With LAK on r2SCAN geometries, we obtain for an O atom (bonded to 4 Zn; 3.80 Å from the defect) at interstitial H (charge -1; as a hydroxyl; nearest metals Zn at 2.4 Å, Zn at 2.5 Å, Zn at 2.6 Å, Zn at 2.6 Å and Ga at 3.2 Å) in amorphous gallium-zinc oxide (1:2 Ga:Zn) (remark: such values missed their lab check; a learned potential made the glass; metals trap two of the electrons, and in HSE06 such forms are almost never as stable as charge +1; includes a lasting rearrangement of the glass) a quadrupole coupling C_Q of ¹⁷O of 3.90 MHz. Calculations on As on Zn's site in zinc-blende ZnS [F-43m] (with the pure elements as reservoirs) with HSE06 (remark: not checked against measurements) yield a formation energy with Fermi level at valence band top (charge -1) of 6.75 eV. With B3LYP-D4/C-PCM, we obtain for the fourth transition state in the aqueous cleavage of the Si-H bond of SiH2(NH2)-H (a cluster model of hydrogen-rich nitride or polysilazane) by F⁻ (3 further explicit waters, etchant at 1 mol/L, associative path; at this point: Si-H breaks) a Si-H distance (bond to the leaving group) of 2.314 Å and a magnitude of the imaginary frequency of 390 cm-1. Calculations on atomic I on RhSi(011) (MnP prototype, axes b < a < c, Si-terminated) precovered with 20.2 Rh per square nanometre (lateral cell area: 1.58 nm²) with r2SCAN+rVV10//rev-vdW-DF2 (remark: the same calculation in rev-vdW-DF2 missed its lab check on clean surfaces) yield an adsorption energy (negative if bound) of -3.90 eV and a change in adsorption energy from the clean surface (positive if weaker) of -1.31 eV. With PBEsol on r2SCAN geometries, we obtain for In migration by the vacancy mechanism in OsAl [Pm-3m] (on Os's site, paired with a vacancy of Os, rich limits set by the pure elements or spontaneous vacancies, ignoring other compounds) (remark: the same calculation in r2SCAN missed its lab check; an upper bound; diffusion in real samples may be far faster) an activation energy of diffusion with equilibrium vacancies (Os-rich) of 4.30 eV and an activation energy of diffusion with equilibrium vacancies (Al-rich) of 3.59 eV. With r2SCAN+rVV10, we obtain for a bilayer of WSiGeN4 (N-Si-N-W-N-Ge-N from the bottom) in AbBcBbA BaAcAaB stacking (sites lettered from the bottom, anions in capitals) an interlayer spacing between the facing atomic planes of 2.830 Å, an interlayer shear mode of rigid layers of 20.6 cm-1 and an interlayer breathing mode of rigid layers of 28.8 cm-1. Calculations on Si<sub>3</sub>H<sub>8</sub> on Si-terminated C54 TiSi<sub>2</sub>(111) with a preadsorbed fluorine density of 15.4 × 10¹⁴ atoms/cm² (lateral cell area: 1.36 nm²) with optB88-vdW//rev-vdW-DF2 (remark: the same calculation in rev-vdW-DF2 missed its lab check on clean surfaces; the surface itself rearranges; the layer rearranges into a lower form than its reference; an adsorbed state may be short-lived; it may split as it lands; the layer has a lower arrangement that the search missed; may include a further rebuilding of the surface) yield an adsorption energy (negative if bound) of -0.47 eV. Calculations on the reaction O-H* + O-TiBr3* → (O)2TiBr2* + HBr (later ligand exchange; following O-H* + TiBr4 → O-TiBr3* + HBr; the grafted Ti is bonded to one O and one OH of the surface) on anatase TiO<sub>2</sub>(001) with a terminal hydroxyl coverage of 4.7 OH/nm² (lateral cell area of 1.28 nm²) with RPBE//r2SCAN+rVV10 (remark: r2SCAN+rVV10 missed its lab check on barriers) yield an activation barrier of 0.34 eV and a reverse barrier (from the adsorbed products) of 0.36 eV. With r2SCAN+rVV10, we obtain for the etch step CH3Cl(g) → CH3 (on 1 Al) + Cl (on 1 Al) (CH3Cl breaking its C-Cl bond) on bare Al(111) surface (A = 1.10 nm² per surface cell) a zero-point correction to the activation barrier (from the adsorbed state) of -0.10 eV, a zero-point correction to the transition-state energy (relative to the separated reactants) of -0.08 eV, a zero-point correction to the adsorption energy before reaction of 0.02 eV and a zero-point correction to the reaction energy (from the separated reactants to the product) of -0.05 eV. With HSE06, we obtain for Pb incorporated on the Al sublattice in α-Al<sub>2</sub>O<sub>3</sub> (global-minimum configuration found for each charge state) (remark: not checked against measurements) a relaxation volume (charge +1, Fermi level at the valence band top) of 12.6 Å³, a relaxation volume (charge +1, Fermi level at the conduction band bottom) of 20.8 Å³, a slope of the formation energy with tensile biaxial strain in the (001) plane (charge +1, Fermi level at the valence band top) of -272 meV/% and a slope of the formation energy with tensile strain under uniaxial stress along [100] (charge +1, Fermi level at the valence band top) of -95 meV/%. With HSE06 ΔSCF on r2SCAN geometries, we obtain for the O atom (of those within 4 Å) whose 1s level changes most at an O vacancy (charge +2) in amorphous indium-zinc oxide (1:1 In:Zn) (remark: not checked against measurements; a learned potential made the glass; without the cell's charged background, about 0.2 eV higher per unit of positive charge; some sites aren't minima in HSE06; some sites include a lasting rearrangement of the glass) a core-level O 1s binding-energy shift (relative to its element's mean in the defect-free film, mean over 32 sites) of 0.39 eV, a core-level O 1s binding-energy shift (relative to its element's mean in the defect-free film, lowest of 32 sites) of -0.70 eV, a core-level O 1s binding-energy shift (relative to its element's mean in the defect-free film, highest of 32 sites) of 1.30 eV, a core-level O 1s binding-energy shift (relative to its element's mean in the defect-free film, mean over the 9 sites where it's bonded to 2 In and 2 Zn) of 0.33 eV, a core-level O 1s binding-energy shift (relative to its element's mean in the defect-free film, mean over the 4 sites where it's bonded to 3 In) of 0.23 eV and a core-level O 1s binding-energy shift (relative to its element's mean in the defect-free film, mean over the 8 sites where it's bonded to 3 In and 1 Zn) of 0.53 eV. Calculations on Si incorporated on the Hf sublattice paired with Sn incorporated on the Hf sublattice in monoclinic HfO<sub>2</sub> (charge -1, spin 1/2, about C1 symmetry, nucleus: O with 2 Hf at 2.04 to 2.06 Å and 1 Sn at 2.16 Å, 2.16 Å from the atom with the most spin) with DD-PBE0 on HSE06 geometries (remark: this charge is never the stable one) yield an isotropic ¹⁷O hyperfine coupling a of -29.5 MHz, an axial ¹⁷O hyperfine coupling b (A∥ = a + 2b) of -8.22 MHz, a quadrupole coupling eQVzz/h of ¹⁷O of 1.24 MHz and a net spin on the atom (in its Voronoi cell) of 0.053 electrons. With LC-ωPBE-D3(BJ)/SMD//B3LYP-D4, we obtain for Si–Si bond cleavage in the silicon cluster model Si(SiH<sub>3</sub>)<sub>2</sub>F-SiH<sub>3</sub> by HF<sub>2</sub>⁻ in the presence of NH<sub>4</sub>⁺ in aqueous solution (3 additional explicit water molecules, 1 M preassociated etchant, associative pathway) (remark: this method missed its lab check) a Gibbs energy of the reactant complex relative to the separated reactants (25 °C) of 15.2 kJ/mol, a Gibbs energy of the intermediate relative to the separated reactants (adduct, 25 °C) of 21.5 kJ/mol, a Gibbs energy of the second transition state relative to the separated reactants (Si-Si breaks and 2 H transfers, 25 °C) of 102.5 kJ/mol and a Gibbs energy of the product complex relative to the separated reactants (25 °C) of -79.6 kJ/mol. With optB88-vdW//rev-vdW-DF2, we obtain for the dissociation of adsorbed MoOBr<sub>2</sub> into adsorbed MoOBr and Br on Mo/Si-terminated tetragonal MoSi<sub>2</sub>(110) (remark: the same calculation in rev-vdW-DF2 missed its lab check) an activation barrier from the adsorbed reactant of 0.78 eV. With harmonic transition-state theory on optB88-vdW//rev-vdW-DF2, we obtain for the reaction CH3CH2I* → CH2CH2I* + H* on Mo(110) precovered with 4.5 N(CH3)2 per nm² (1.12 nm² cell) (remark: the same calculation in rev-vdW-DF2 missed its lab check on clean surfaces' barriers; the program warned about an electronic state; the layer rearranges into a higher form than its reference, and a lower one may exist; a lower path, on which other bonds change too, may exist; may be too fast, as any rise to the separated fragments isn't counted; a reactant or product has no intact minimum) a log10 of the forward rate constant in s⁻¹ (200 °C) of 2.4, a log10 of the forward rate constant in s⁻¹ (300 °C) of 4.2 and a log10 of the forward rate constant in s⁻¹ (400 °C) of 5.4. Calculations on interstitial H paired with interstitial H in cubic BN (charge +1, spin 1/2, about C3v symmetry, nucleus: B with 4 N at 1.51 to 1.61 Å and 1 H at 1.57 Å, 1.57 Å from the atom with the most spin, mean of 3 alike) with HSE06 (remark: this charge is never the stable one; in a test radical the isotropic part was over 25% off the all-electron value) yield a principal ¹¹B hyperfine value (smallest in size) of 27.6 MHz, a principal ¹¹B hyperfine value (middle in size) of 27.8 MHz, a principal ¹¹B hyperfine value (largest in size) of 31.6 MHz and a core-polarization part of the isotropic ¹¹B hyperfine coupling of 2.57 MHz. With DD-PBE0 on r2SCAN geometries, we obtain for an extra Ga atom in amorphous LaAlO3 (charge +1, Fermi level at mid-gap, mean over cells' lowest sites) (remark: not checked against measurements; a learned potential made the glass) a solution energy (against a free Ga atom) of -2.14 eV. Calculations on CH<sub>3</sub>CH<sub>2</sub>CH<sub>2</sub>CH<sub>3</sub> on the Co/Si-terminated (110) surface of CoSi<sub>2</sub> with optB88-vdW//rev-vdW-DF2 (remark: the same calculation in rev-vdW-DF2 missed its lab check on binding energies) yield a harmonic free energy of adsorption at 10 Pa (200 °C) of 0.59 eV, a harmonic free energy of adsorption at 10 Pa (300 °C) of 0.82 eV and a harmonic free energy of adsorption at 10 Pa (400 °C) of 1.04 eV. With optB88-vdW//rev-vdW-DF2, we obtain for SiH3N(CH3)2 adsorbed on Ni/Si-terminated NiSi(111) precovered with 2.6 PF3 per nm² (1.16 nm² cell) (remark: the same calculation in rev-vdW-DF2 missed its lab check on clean surfaces; the layer rearranges into a higher form than its reference, and a lower one may exist; an adsorbed state may be short-lived) an adsorption energy (negative if bound) of -1.19 eV. Calculations on N on O's site next to N on O's site in cubic Y2O3 [Ia-3] (charge -1, spin 1/2, about C2 symmetry, nucleus: O with 4 Y at 2.25 to 2.37 Å, 2.97 Å from the atom with the most spin, mean of 2 alike) with DD-PBE0 on HSE06 geometries (remark: this charge is never the stable one) yield an isotropic ¹⁷O hyperfine coupling a of -1.22 MHz, an axial ¹⁷O hyperfine coupling b (A∥ = a + 2b) of -1.28 MHz, a quadrupole coupling eQVzz/h of ¹⁷O of -0.68 MHz and a net spin on the atom (in its Voronoi cell) of 0.007 electrons. Calculations on the removal of one surface atom as Rh(g) on initially bare Rh(111), after adsorbing 5.4 N per nm² (0.75 nm² cell) with RPBE//r2SCAN+rVV10 (remark: not checked against measurements; an upper bound; r2SCAN+rVV10's magnetism here may be an artefact) yield a removal energy (at the easiest site found, with any ligands taken from the surface) of 5.70 eV. Calculations on vacancy-mediated migration of Na in Mo<sub>3</sub>Si [Pm-3n, no. 223] (Mo sublattice, paired with V_Mo, rich limits at the elemental references or the onset of spontaneous vacancy formation, other compounds not considered) with r2SCAN (remark: this method missed its lab check; diffusion in real samples may be far faster) yield an activation energy of diffusion with equilibrium vacancies (Mo-rich) of 4.76 eV and an activation energy of diffusion with equilibrium vacancies (Si-rich) of 4.32 eV. With r2SCAN, we obtain for Y_i in amorphous HfO<sub>2</sub> (midgap Fermi level) (remark: not checked against measurements; a learned potential made the glass) a most stable charge state of 3 e. With r2SCAN, we obtain for a Zn atom (bonded to 4 O; 3.52 Å from the defect) at an O vacancy holding two H (charge +2; as one H on metal and a hydroxyl; the missing O was bonded to 4 In; nearest metals In at 1.9 Å, In at 2.4 Å, In at 2.5 Å, In at 2.9 Å and Zn at 3.5 Å) in amorphous indium-zinc oxide (2:1 In:Zn) (remark: such values missed their lab check; a learned potential made the glass) a quadrupole coupling C_Q of ⁶⁷Zn of 10.4 MHz and a field-gradient asymmetry η of 0.66. Calculations on the aqueous equilibrium [TeO(C2H3O2)(OH)4]⁻ ⇌ [TeO2(C2H3O2)(OH)3]²⁻ + H⁺ (ligand, in any protonation state: acetate) with DLPNO-CCSD(T)/CBS//B3LYP-D4 plus ωB97M-V/SMD solvation with no outer waters and a literature proton hydration energy (remark: the same calculation in ωB97M-V/SMD missed its lab check; the method's mean absolute error on like measurements is 4.4 log units) yield a pKa at 25 °C of 14.6. Calculations on the gas-phase reaction MoCp(CO)2(NO) → Mo(CO)2(NO) + Cp with a collision-limit estimate on CCSD(T)//PBE0-D3(BJ) (remark: not checked against measurements; a large T1 diagnostic; the program warned about an electronic state) yield a log10 of an upper bound on the high-pressure rate constant in s⁻¹ (200 °C) of -36.1, a log10 of an upper bound on the high-pressure rate constant in s⁻¹ (300 °C) of -26.1 and a log10 of an upper bound on the high-pressure rate constant in s⁻¹ (400 °C) of -19.1. Calculations on the Ag solute atom at the (110) surface of W [Im-3m, no. 229] (unreconstructed vicinal (5 4 -1) surface, steps along [1-11], terrace width 11.6 Å, one Ag per 8.2 Å of step length, Ag substituting for a surface-layer W atom in the middle of the terrace) with PBEsol yield a height above the unrelaxed terrace of 0.29 Å and a shortest Ag-W distance of 2.81 Å. With HSE06, we obtain for Sr incorporated on the Zr sublattice paired with Ta incorporated on the Zr sublattice in monoclinic ZrO<sub>2</sub> [P2<sub>1</sub>/c, no. 14] (charge -2, spin 1/2, about C1 symmetry, nucleus: Ta with 7 O at 1.95 to 2.27 Å, part of the defect and with the most spin) (remark: transition-metal guests' couplings missed their lab check; much of the isotropic part may be the PAW potential's error; the PAW potential made test molecules' isotropic parts too large; the orbital term is left out, and may be large; the isotropic part lacks core polarization; in a test radical the isotropic part was over 25% off the all-electron value) an isotropic ¹⁸¹Ta hyperfine coupling a of -433 MHz. Calculations on Si incorporated on the Ga sublattice paired with Zn incorporated on the Ga sublattice in β-Ga<sub>2</sub>O<sub>3</sub> [C2/m, no. 12] (charge +1, at a 4-fold site of Ga, C1 symmetry, local vibrational mode: the highest of 4, mainly a stretch of O-Si) with HSE06 at r2SCAN's lattice (remark: its lab check passed, but had no case like this) yield a harmonic wavenumber of 940 cm-1. Calculations on gaseous YCl2(NiPr2) (name: dichloro(diisopropylamido)yttrium) with ωB97M-V//ωB97X-D3(BJ) (remark: not checked against measurements) yield a vertical ionization energy of 7.97 eV, an adiabatic ionization energy of 7.51 eV, an adiabatic electron affinity (the anion is rearranged) of 0.79 eV and an anion vertical detachment energy (the anion is rearranged) of 1.14 eV. Calculations on an O atom (bonded to 3 Zn; to 4 Zn without the defect; 3.88 Å from the defect) at an O vacancy (charge +2; the missing O was bonded to 4 Zn; nearest metals Zn at 1.7 Å, Zn at 2.4 Å, Zn at 2.7 Å, Zn at 2.9 Å and In at 3.1 Å) in amorphous indium-zinc oxide (1:5 In:Zn) with HSE06 on r2SCAN geometries (remark: such values missed their lab check; a learned potential made the glass; includes a lasting rearrangement of the glass) yield a quadrupole coupling C_Q of ¹⁷O of 3.60 MHz. Calculations on the reaction O-H* + O-InCl2* → (O)2InCl* + HCl (later ligand exchange; following O-H* + InCl3 → O-InCl2* + HCl; the grafted In is bonded to one O and one OH of the surface) on amorphous SiO2 with 4.1 OH per nm² (1.45 nm² cell) with r2SCAN+rVV10 (remark: one patch of a glass that a learned potential made; the saddle may be that of another motion; so low a frequency is only rough) yield a lower bound on the transition state's imaginary frequency of 148 cm-1.